DFT results

defect chalcopyrite CdAl2S4 [I-4] by DFT (r2SCAN) => minimum Al–S interatomic distance 2.26 Å, minimum Cd–S interatomic distance 2.55 Å
AgSbS2 [Pnma] by r2SCAN+rVV10 => minimum Sb–S interatomic distance 2.44 Å, minimum Ag–S interatomic distance 2.50 Å
ordered Ba₀.₅Ca₀.₅TiN₂ [P4mm] by DFT (r2SCAN) => minimum Ti–N interatomic distance 1.82 Å, minimum Ba–N interatomic distance 2.64 Å, minimum Ca–N interatomic distance 2.68 Å
SnMgAsP [Cc] by r2SCAN+rVV10 => minimum Sn–P interatomic distance 2.52 Å, minimum Mg–P interatomic distance 2.54 Å, minimum Sn–As interatomic distance 2.60 Å
orthorhombic perovskite ZrCaS₃ by DFT (r2SCAN) => minimum Zr–S interatomic distance 2.55 Å, minimum Ca–S interatomic distance 2.82 Å
ordered Mg₀.₅Hg₀.₅SiP₂ [I-4] by DFT (r2SCAN) => minimum Si–P interatomic distance 2.25 Å, minimum Mg–P interatomic distance 2.53 Å, minimum Hg–P interatomic distance 2.57 Å
Rh₂Ca₃Ge₃O₁₂ garnet by DFT (r2SCAN) => minimum Ge–O interatomic distance 1.77 Å, minimum Rh–O interatomic distance 2.05 Å, minimum Ca–O interatomic distance 2.39 Å
Sb₂S₃ [P2₁/c] by r2SCAN+rVV10 => minimum Sb–S interatomic distance 2.44 Å
CaC₂O₂N₂ [R3c] by DFT (r2SCAN) => minimum C–O interatomic distance 1.28 Å, minimum C–N interatomic distance 1.34 Å, minimum Ca–O interatomic distance 2.37 Å
Li5NbO5 [C2/c] by DFT (r2SCAN) => minimum Nb–O interatomic distance 1.86 Å, minimum Li–O interatomic distance 1.90 Å
BaPtP [P213] by DFT (r2SCAN) => minimum Pt–P interatomic distance 2.37 Å, minimum Ba–P interatomic distance 3.16 Å
NbPrBa₂O₆ [R-3] by DFT (r2SCAN) => minimum Nb–O interatomic distance 2.00 Å, minimum Pr–O interatomic distance 2.37 Å, minimum Ba–O interatomic distance 2.72 Å
Sr₃Li₄Si₂N₆ [C2/m] by DFT (r2SCAN) => minimum Si–N interatomic distance 1.73 Å, minimum Li–N interatomic distance 2.02 Å, minimum Sr–N interatomic distance 2.62 Å
RuSiP₃O₁₁ [R-3c] by DFT (r2SCAN) => minimum P–O interatomic distance 1.49 Å, minimum Si–O interatomic distance 1.57 Å, minimum Ru–O interatomic distance 2.04 Å
Pt₃Te₂ [R32] by DFT (r2SCAN) => minimum Pt–Te interatomic distance 2.66 Å
AlBeNa₄Si₄O₁₂Cl [I-4] by DFT (r2SCAN) => minimum Si–O interatomic distance 1.59 Å, minimum Be–O interatomic distance 1.63 Å, minimum Al–O interatomic distance 1.75 Å, minimum Na–O interatomic distance 2.29 Å, minimum Na–Cl interatomic distance 2.70 Å
Nb₂Ba₂O₇ [C2/m] by DFT (r2SCAN) => minimum Nb–O interatomic distance 1.83 Å, minimum Ba–O interatomic distance 2.67 Å
U2IrC2 [I4/mmm] by DFT (r2SCAN) => minimum Ir–C interatomic distance 2.12 Å, minimum U–C interatomic distance 2.31 Å
ordered Mg₀.₉₃₇₅Zn₀.₀₆₂₅O [P4/mmm] by DFT (r2SCAN) => minimum Mg–O interatomic distance 2.08 Å, minimum Zn–O interatomic distance 2.13 Å
Sr2Pd2In [C2/c] by DFT (r2SCAN) => minimum Pd–In interatomic distance 2.75 Å, minimum Sr–Pd interatomic distance 3.22 Å
Nb₂SrO₆ [P-31m] by DFT (r2SCAN) => minimum Nb–O interatomic distance 1.99 Å, minimum Sr–O interatomic distance 2.55 Å
CuCo₂P₂O₈ [P-1] by r2SCAN+U => minimum P–O interatomic distance 1.52 Å, minimum Cu–O interatomic distance 1.91 Å, minimum Co–O interatomic distance 2.01 Å
cubic WNa₂O₄ by DFT (r2SCAN) => minimum W–O interatomic distance 1.78 Å, minimum Na–O interatomic distance 2.38 Å
KLiO [Cmce] by DFT (r2SCAN) => minimum Li–O interatomic distance 1.86 Å, minimum K–O interatomic distance 2.80 Å